Crystal & Symmetry & Theory & In quadrupolar coupling constant C$_Q$ (absolute value) [MHz] & Maximum indium nuclear quadrupole resonance (NQR) frequency [MHz] & Main component V$_{zz}$ of the EFG tensor at O [×10²¹ V/m²] & η of the EFG at O & O quadrupolar coupling constant C$_Q$ (absolute value) [MHz] & Maximum oxygen nuclear quadrupole resonance (NQR) frequency [MHz] \\
\hline
NaInO$_2$ & R-3m & r2SCAN meta-GGA & 84.0 & 14.0 & -2.18 & 0.00 & 1.35 & 0.406 \\